Calculated properties

Compound	System	Functional	Remark	Transition level above valence band of Si (-1/-2) [eV]
an O vacancy with added 2 Cl near the interface of SiO2 on Si(001) (model 2)	0.8 Å into the Si from interface 1	HSE06	one site in one model; a metastable level; the passivant doesn't stay bonded at the defect; this method missed its lab check	0.89